crystal, case, functional, remark, E_seg vs. substitutional solute in bulk W (E_seg < 0: segregation favored) [eV]
Cl at the Σ5 (310)[001] symmetric tilt grain boundary in bcc W, "substituting for W 0.9 Å from the boundary plane, one solute atom per 0.79 nm²", r2SCAN meta-GGA, this method missed its lab check, -2.34